vdW-DF2 run on ZrCl₄ adsorbed on the clean ZrN(100) surface, undissociated, 0.73 molecules/nm² finished: d_min(Zr_ads-N_surf) = 2.18 angstrom